| Formula | Space group | System | Functional | Remark | Energy of substitution [eV] |
|---|---|---|---|---|---|
| ilmenite-type ZnGeO3 | R-3 | Pb substituting for Zn, 1 in 8 | r²SCAN | - | 2.90 |
| Al5 Cu7 Ti1 | C2 | Zn dopant on an Al site (Zn_Al) (next to 6 Cu), 1 in every 10 substituted | LDA | doubtful: it includes the strain energy of another functional's geometry | 0.49 |